Ca3ZnSi2 (Pnma) by r²SCAN => calculated band gap 0.00 eV